{"compound": "ordered SnS0.5Se1.5", "space_group": "P2_1/m, no. 11", "system": "sheet, layer count 1", "method": "LAK", "calculated band gap [eV]": 1.4}
{"compound": "δ-zinc chloride", "method": "TPSS", "calculated band gap [eV]": 4.5}
{"compound": "Ag8SO3", "space_group": "F-43m, no. 216", "method": "DFT (PBE)", "calculated band gap [eV]": 0.3}
{"compound": "HfNiSi2", "space_group": "Pmn2_1, no. 31", "method": "r2SCAN meta-GGA", "calculated band gap [eV]": 0.0}